Simulation summary

RPBE against the same mixture run on LiPd2Ag2 in R-3m, compare: mixture finished: RPBE reaction energy for formation from the competing phases = 39 meV atom⁻¹
r²SCAN+rVV10 run on SrLaSb in I4/mmm finished: heat of formation = -0.97 eV atom⁻¹
r²SCAN run on cesium metatitanate in Cmcm finished: heat of formation = -2.60 eV atom⁻¹
r²SCAN+rVV10 run on wurtz-stannite AgCd2GaSe4 finished: average volume per atom = 26.4 Å³/atom
r²SCAN+rVV10 run on Sc2RuRh5C in I4mm finished: total magnetic moment per atom = 0.00 μB/atom
r²SCAN run on Bi2Si3O6(BO3)2 in I2_13 finished: crystal density = 4.46 g cm⁻³, energy above the convex hull of competing phases = 76 meV atom⁻¹, E_coh per atom = 5.84 eV atom⁻¹
r²SCAN run on BaAu2In2 in Pnma finished: heat of formation = -0.66 eV atom⁻¹
HSE06 run on beryllium titanate in Cmcm finished: calculated lowest direct bandgap = 3.88 eV, crystal density = 3.68 g cm⁻³, energy above the convex hull of competing phases = 208 meV atom⁻¹